ωB97M-V/SMD//B3LYP-D4 gives the first transition state in the aqueous cleavage of the Si-N bond of Si(OH)F2-NHSiH3 (a cluster model of silicon nitride) by F⁻ (3 further explicit waters, etchant at 1 mol/L, associative path; at this point: Si-O forms and 2 H transfers) a WBI of the Si–N bond to the leaving group of 0.73, a q_IAO(central Si) of 1.92 e, a partial charge on the leaving nitrogen from intrinsic atomic orbital analysis of -1.19 e and a Wiberg bond order of the Si–O bond being formed of 0.45.